Q: What does r²SCAN give for Ta2Co3Cu (R-3m) (remark: doubtful: the cells may be in different spin or electronic states, so their differences needn't come from the stated change; without LO-TO splitting)?
A: The top optical phonon is 394 cm⁻¹.

Q: What does PET-MAD-S 1.6 (machine-learned potential) give for In4As2NP (Cm) (pressurized to 2 GPa) (remark: without LO-TO splitting)?
A: The top optical phonon is 467 cm⁻¹.

Task: estimate the r²SCAN result for Ga2AlPTe3 (Cm).
Answer: density 4.926 g/cm³, mean distance to the nearest neighbour 2.494 Å, lattice constant a 13.59 Å, lattice constant b 4.077 Å, lattice constant c 7.144 Å and β of the conventional cell 98.88 °

Q: What does GGA-PBEsol give for TaTiMoP3 (R3) (remark: without LO-TO splitting)?
A: The top optical phonon is 400 cm⁻¹.